Computed values

C4H14GaN in Pnma by r²SCAN+rVV10 → energy of formation -0.16 eV per atom